Simulation summary

With r2SCAN on HSE06 geometries, we obtain for Sc substituting for Hf paired with F substituting for O in monoclinic HfO₂ [P2₁/c, no. 14] (charge +1, spin 1/2, on the O site with 3 Hf at a mean 2.08 Å, about C1 symmetry, nucleus: Hf with 7 O at 2.04 to 2.23 Å, 2.23 Å from the atom with the most spin) (remark: the isotropic part lacks core polarization) an isotropic ¹⁷⁷Hf hyperfine coupling a of -14.0 MHz and an axial ¹⁷⁷Hf hyperfine coupling b (A∥ = a + 2b) of -0.54 MHz.